Simulation summary

r2SCAN+rVV10 predicts that a surface Mo atom (bonded to O and 10 Mo, and to N of the adsorbate; 1.0 Å below the adsorbate-free surface's top heavy atom) beside intact adsorbed aniline on Mo(110) slab with a p(2×1) array of O adatoms in threefold-coordinated hollows (½ monolayer) (coverage 0.89 per nm²) has a Mo–O bond length of 2.10 angstrom, a shortest Mo–Mo bond length of 2.61 angstrom, a longest Mo-Mo bond distance of 3.27 angstrom and a Mo–N bond length to the adsorbate of 2.40 angstrom.